Computed values

Crystal, Space group, System, Functional, Remark, Result
Au at the Σ7 (321)[-111] symmetric tilt grain boundary in bcc Mo, -, one solute atom per 0.93 nm², RPBE, only its sign in r2SCAN was checked against measurements, "solute-induced change in the work of separation per solute atom in the Rice-Wang model, lowest-energy site on either fracture surface (negative = embrittling) -1.26 eV"
WCl₅ adsorbed on θ-TaN(0001) terminated by a complete layer of NH at the sites of the next N, -, associative (non-dissociative) adsorption at 1.12 nm⁻², r²SCAN+rVV10, the program warned about an electronic state; an idealized termination, "length of the shortest N-H···Cl H-bond, measured from the surface H atom to the acceptor 2.51 Å; largest adsorption-induced change in W-Cl bond length 0.072 Å"
the reaction Ti(cyclo[CCHCHCHCH])Cl3* → TiCl3* + cyclo[CCHCHCHCH]* on Si/Ti-terminated C54-TiSi2(131) (axes a < b < c), -, -, harmonic transition-state theory on r²SCAN+rVV10//rev-vdW-DF2, "the same calculation in rev-vdW-DF2 missed its lab check on barriers; the saddle has no imaginary mode on a rigid slab; close to its periodic image, so may depend on the cell's size; the barrier may be too low, as DFT didn't follow the whole path; the saddle is mainly another motion than the bond's breaking", "log10 of the reverse rate coefficient in s⁻¹ per surface site at 300 °C, for unit coverages of the reacting species -11.2"
bare Pt(111) surface, -, "surface Pt atom (bonded to 9 Pt, and to Cl of the adsorbate; level with the adsorbate-free surface's top heavy atom; one of 5 alike) beside the adsorbed product of the step MoOCl4 → MoOCl3* + Cl*, adsorbate coverage of 0.94 per nm²", PBEsol ΔSCF on r²SCAN+rVV10 geometries, "its lab check passed, but had no case like this; the program warned about the relaxation's electronic state; the product may have lower forms", "binding energy of the Pt 4f7/2 photoemission line (zero at the Fermi level, calibrated using one measured line) 70.94 eV; Pt 4f7/2 CLS relative to the substrate component -0.12 eV"
molybdenite (MoS₂), P6₃/mmc, "Se_S–Hᵢ, 2H polytype, at the measured lattice, charge -1, Cs symmetry, local vibrational mode: the 2nd highest of 3, a bend or wag of H across its bond to S", PBEsol, -, harmonic wavenumber 693 cm-1
amorphous In-Zn-O with In:Zn = 5:1, -, "O atom (bonded to 4 In; 3.58 Å from the defect) at interstitial H (charge -1; as a hydroxyl; nearest metals Zn at 2.4 Å, Zn at 2.4 Å, Zn at 2.5 Å, In at 2.5 Å and In at 3.1 Å)", r2SCAN, "not checked against measurements; a learned potential made the glass; metals trap two of the electrons, and in HSE06 such forms are almost never as stable as charge +1; includes a lasting rearrangement of the glass; without the cell's charged background, about 0.2 eV higher per unit of positive charge; with the core hole its sign may differ", initial-state contribution to the O 1s binding energy shift from the average over O atoms in the defect-free film -0.28 eV; change in the atom's initial-state O 1s binding energy on introducing the defect 0.03 eV
α-Al2O3, R-3c, "S on O's site, charge +1, spin 1/2, about C2 symmetry, nucleus: S with 4 Al at 2.13 to 2.28 Å, part of the defect and with the most spin", DD-PBE0 on HSE06 geometries, this charge is never the stable one, CQ(³³S) -42.4 MHz; Voronoi atomic spin population ρ 0.659 electrons
reaction [CuI]3(g) → 3 CuI(s), -, -, optB88-vdW//rev-vdW-DF2, "this method missed its lab check, putting depositions too far uphill", "electronic energy change of the reaction, ΔE -1.81 eV; free energy of reaction, ΔGr, at 200 °C and a partial pressure of 1 bar for each gas -0.91 eV; free energy of reaction, ΔGr, at 300 °C and a partial pressure of 1 bar for each gas -0.73 eV; free energy of reaction, ΔGr, at 400 °C and a partial pressure of 1 bar for each gas -0.56 eV"